| Compound | Space group | Method | Remark | Result |
|---|---|---|---|---|
| Cs6OSe2 | P-3m1 | PBEsol | doubtful | directional harmonic mean hole mass ⟨1/mh*⟩⁻¹ 1.238 mₑ |
| NaLaO2 | R3m | PBEsol | - | directional harmonic mean hole mass ⟨1/mh*⟩⁻¹ 1.420 mₑ |
| SrAg2S2 | I41/amd | WC | - | directional harmonic mean hole mass ⟨1/mh*⟩⁻¹ 0.468 mₑ |
| tetragonal BeZnSn2As4 | #121 | r2SCAN | - | directional harmonic mean hole mass ⟨1/mh*⟩⁻¹ 0.115 mₑ |
| monoclinic CdAlGaSe2Te2 | #5 | r2SCAN | - | directional harmonic mean hole mass ⟨1/mh*⟩⁻¹ 0.355 mₑ |
| monoclinic Ca2Bi2AlBO8 | #8 | PBEsol | doubtful | directional harmonic mean hole mass ⟨1/mh*⟩⁻¹ 1.714 mₑ |
| monoclinic Na4PdPtSe4 | #8 | r2SCAN+D3(BJ) | - | directional harmonic mean hole mass ⟨1/mh*⟩⁻¹ 1.145 mₑ |
| rhombohedral BaMgTe2 | #160 | rev-vdW-DF2 | - | directional harmonic mean hole mass ⟨1/mh*⟩⁻¹ 0.273 mₑ |
| tetragonal SrAcGaO4 | #107 | r2SCAN+D4 | doubtful | directional harmonic mean hole mass ⟨1/mh*⟩⁻¹ 1.948 mₑ |
| orthorhombic MgSn3O4 | #25 | r2SCAN+rVV10 | - | directional harmonic mean hole mass ⟨1/mh*⟩⁻¹ 0.574 mₑ |
| AlIn2GaTe2SeS | Cm | LDA | - | directional harmonic mean hole mass ⟨1/mh*⟩⁻¹ 0.282 mₑ; E_mix (ref. In3GaTe2SeS and Al3GaTe2SeS, both Cm) 2.845 meV per atom |
| rhombohedral Ga2Al3P2As3 | #160 | LDA | - | directional harmonic mean hole mass ⟨1/mh*⟩⁻¹ 0.213 mₑ |
| rhombohedral ScInSb2Se6 | #160 | rVV10 | doubtful: the gap is so narrow that the bands may be inverted | directional harmonic mean hole mass ⟨1/mh*⟩⁻¹ 0.453 mₑ |
| rhombohedral Na2SrPbCl6 | #146 | PBEsol | doubtful | directional harmonic mean hole mass ⟨1/mh*⟩⁻¹ 8.005 mₑ |
| monoclinic Na2InScSeS3 | #6 | PBEsol | - | directional harmonic mean hole mass ⟨1/mh*⟩⁻¹ 0.480 mₑ; Voigt–Reuss–Hill shear modulus 29.66 GPa; E_Hill 74.26 GPa; polycrystalline Poisson's ratio ν (Hill average) 0.252; longitudinal sound velocity vl (polycrystalline) 4.872 km s⁻¹ |
| cubic LiTaOsSn | #216 | r2SCAN | - | directional harmonic mean hole mass ⟨1/mh*⟩⁻¹ 0.488 mₑ |